According to DFT (r2SCAN), RuCu2Zn5 (I4/mmm) has a magnetization M of 0.00 μ_B/atom. At the DFT (r2SCAN) level, Pt5S4 (P2_1/c) shows a magnetization M of 0.00 μ_B/atom. According to hybrid DFT (HSE06), K2ZnSiO4 (Pca2_1) has a magnetization M of 0.00 μ_B/atom. At the DFT (r2SCAN) level, OsSi2 (Cmce) shows a magnetization M of 0.00 μ_B/atom. At the r2SCAN+rVV10 level, Sr2Rh3Zn (R-3m) shows a magnetization M of 0.00 μ_B/atom. At the r2SCAN+rVV10 level, BaTeSe2 (Pm) shows a magnetization M of 0.00 μ_B/atom. According to r2SCAN+rVV10, Li2CdSn2 (I4_1/amd) has a magnetization M of 0.00 μ_B/atom. At the DFT (r2SCAN) level, Ag16Ta15TcO48 (P1) shows a magnetization M of 0.00 μ_B/atom. According to r2SCAN+rVV10, NaBiSeS (C2/m) has a magnetization M of 0.00 μ_B/atom. At the r2SCAN+rVV10 level, CdP4 (P2_1/c) shows a magnetization M of 0.00 μ_B/atom. At the DFT (r2SCAN) level, Ca3MgO4 (Cmmm) shows a magnetization M of 0.00 μ_B/atom. At the HSEsol level, Cs7CaHg4Ge4Te16 (P1) shows a magnetization M of 0.00 μ_B/atom. According to r2SCAN+D4, 1T-PtTe2 has a magnetization M of 0.00 μ_B/atom. At the DFT (r2SCAN) level, Li2Cd2O3 (R-3m) shows a magnetization M of 0.00 μ_B/atom. According to r2SCAN+rVV10, ZnBe2Se3 (Fdd2) has a magnetization M of 0.00 μ_B/atom. At the DFT (r2SCAN) level, Zr3Zn (I4/mmm) shows a magnetization M of 0.00 μ_B/atom. According to DFT (r2SCAN), Y3Ag4Zn4 (Immm) has a magnetization M of 0.00 μ_B/atom. According to hybrid DFT (HSE06), Ba(N3)Cl (P21/m) has a magnetization M of 0.00 μ_B/atom. According to HSE06+D3, Ag3SbSe4 (I-42m) has a magnetization M of 0.00 μ_B/atom. At the DFT (r2SCAN) level, MoRu6Ga5 (Cmmm) shows a magnetization M of 0.00 μ_B/atom. According to r2SCAN+rVV10, Na6GaAs3 (P2_1/c) has a magnetization M of 0.00 μ_B/atom. At the DFT (r2SCAN) level, KGeSb (P6_3mc) shows a magnetization M of 0.00 μ_B/atom. According to DFT (r2SCAN), Nb2Te2S (P2_1/m) has a magnetization M of 0.00 μ_B/atom. According to DFT (r2SCAN), Zr4GeC2 (Cmcm) has a magnetization M of 0.00 μ_B/atom. According to DFT (r2SCAN), Zr2CoCuSn2 (P3m1) has a magnetization M of 0.00 μ_B/atom. According to HSE06+D3, ZnInAsTe (Cc) has a magnetization M of 0.00 μ_B/atom. According to r2SCAN+rVV10, IrIn16Ga15Sb32 (Imm2) has a magnetization M of 0.00 μ_B/atom. According to r2SCAN+rVV10, Ag2ZnSiTeS3 (P1) has a magnetization M of 0.00 μ_B/atom. At the DFT (r2SCAN) level, MgMnTiS4 (Imma) (remark: the magnetic order is undecided) shows a magnetization M of 0.71 μ_B/atom. At the DFT (r2SCAN) level, InGa2AlO6 (P-1) shows a magnetization M of 0.00 μ_B/atom. According to DFT (r2SCAN), Cu(BF4)F (C2/c) has a magnetization M of 0.00 μ_B/atom. According to DFT (r2SCAN), Ag2CdO4 (I4_1/amd) has a magnetization M of 0.00 μ_B/atom.